Simulation summary

MoAs2 (C2/m) by r²SCAN => average Mo-site bond length (11 nearest neighbors) 2.802 angstrom